Compound & Case & Method & Remark & Result \\
\hline
bare Ru(0001) slab & reaction Ta(NMe2)5 → C10H29N5Ta* + H* (by C-H scission; Ta(NMe2)5 = pentakis(dimethylamido)tantalum) at a full inhibitor layer of bis(dimethylamino)dimethylsilane (bound by SiMe2(NMe2)2 → SiC6H17N2* + ½ H2; 1.9 per nm²), less one molecule per cell,, surface cell area 1.57 nm² & r²SCAN+rVV10 & - & d(C–H) of the reacting pair at the TS 1.58 Å; d(H–Ru) of the reacting pair at the TS 1.71 Å; d(C–Ru) of the reacting pair at the TS 2.38 Å \\
wurtzite GaN co-doped with Mg (25% of cation sites) and Nb (12.5% of cation sites) & relaxed lattice parameters and positions (zero stress), one Ga30Mg12Nb6N48 SQS, no configurational averaging & HSE06 & not checked against measurements & static dielectric constant in the c-plane, strain-clamped 10.59; static dielectric tensor component ε_33 at fixed strain 12.61 \\
gas-phase dissociative ionization e⁻ + W(NtBu)2(NMe2) → W(NtBu)(NMe2) + NtBu⁺ (rearranged) + 2 e⁻ & - & ωB97M-V//ωB97X-D3(BJ) & not checked against measurements; a ground state's spin is unsure & thermochemical threshold E_th(0 K) 11.77 eV \\
gaseous TaCl4(NEt2) & name: tetrachloro(diethylamido)tantalum & ωB97M-V//ωB97X-D3(BJ) & not checked against measurements; the ion is at best metastable & adiabatic ionization energy 8.37 eV \\